First-principles data

[DFT-PBEsol] Mn₂AuZn in P4/mmm: V/N = 14 A^3/atom